First-principles data

a Si vacancy near the interface of nitrided SiO2 on Si0.75Ge0.25(110) strained to Si (8.5 Å into the Si0.75Ge0.25 from interface 1, at a site bonded to 3 Ge + 1 Si) was studied in HSE06 (remark: one site in one model; one charge is only metastable; this method missed its lab check), where its E_t − E_v (+1/0), a-SiO₂ equals 3.64 eV, its trap level (+1/0) below E_C of a-SiO₂ equals 3.83 eV, its energy of the -2/-3 transition level relative to the valence-band edge of Si₀.₇₅Ge₀.₂₅ equals 1.14 eV, its thermodynamic transition level (-2/-3), energy below the conduction band edge of Si₀.₇₅Ge₀.₂₅ equals -0.24 eV, its E_t − E_v (-2/-3), a-SiO₂ equals 4.90 eV and its trap level (-2/-3) below E_C of a-SiO₂ equals 2.57 eV.